DFT results

Formula, Space group, System, Method, Work function [eV]
monoclinic TaAsP(100) surface, No. 12, thickness t = 11.9 Å, PBEsol, 4.72
cubic AgPb(110) surface, No. 221, thickness t = 15.5 Å, PBEsol, 4.10